We ran r2SCAN+rVV10 on tetragonal ordered Ba$_{0.5}$Sr$_{0.5}$ZnBi$_{2}$ (I4mm) and found that its D(E$_{F}$) is 0.15 per eV per atom.

When tetragonal CaY$_{2}$Cu$_{3}$ (P4/mmm) is calculated with r²SCAN, the D(E$_{F}$) is 0.61 per eV per atom.